Computed values

r²SCAN predicts that the H interstitial in alpha-Al2O3 (charge +1, atom: O with 1 H at 1.00 Å and 4 Al at 1.93 to 2.19 Å, 1.0 Å from the defect) has a ground-state q_Bader(O) of -1.58 e and a Δq_Bader(O) relative to the pristine bulk of 0.09 e. r²SCAN on r²SCAN+rVV10 geometries gives a surface O atom (bonded to 2 H and Zr; donating an H bond to O; 0.9 Å above the adsorbate-free surface's top heavy atom) beside reacted hexafluoroacetylacetone (enol) (split into C5HF6O2 (on Zr) and H (on O)) on hydroxylated monoclinic ZrO2(-111), with 4.5 bridging OH per nm² (coverage 0.75 per nm²) (remark: other products may be lower) a ground-state partial charge on O from Bader analysis of -1.33 e and a Bader charge on O in the core-hole state, including the charge of the hole of -1.16 e. r²SCAN on r²SCAN+rVV10 geometries gives a surface O atom (bonded to Si, and to Mg of the adsorbate; accepting an H bond from N; level with the adsorbate-free surface's top heavy atom; one of 2 alike) beside reacted bis(N,N'-diisopropylacetamidinato)magnesium (turned into C16H36MgN4 (with H2 from the slab, on O)) on OH-terminated α-cristobalite SiO2(101) bearing 4.9 single Si–OH groups per square nanometer (adsorbed at a surface density of 0.61 × 10¹⁴ per cm²) (remark: other products may be lower) a ground-state partial charge on O from Bader analysis of -1.58 e, a Bader charge on O in the core-hole state, including the charge of the hole of -0.88 e and a max–min spread in initial-state O 1s chemical shifts among like atoms of 0.06 eV. r²SCAN on r²SCAN+rVV10 geometries predicts that a surface O atom (bonded to Y, and to Mo of the adsorbate; 1.0 Å above the adsorbate-free surface's top heavy atom) beside the adsorbed product of the step O-H* + MoO2Cl2 → O-MoO2Cl* + HCl on hydroxylated bixbyite Y2O3(111), with 3.1 bridging OH per nm² (coverage 0.52 per nm²) (remark: the product may have lower forms) has a ground-state partial charge on O from Bader analysis of -1.00 e.